## extra W atom in borosilicate glass with four B to 15 Si, charge state +1, ground-state site in each structural model, averaged over models
r2SCAN results
remark: this method missed its lab check; the glass is a bond-switching model
distance between W and the closest atom: 1.74 Å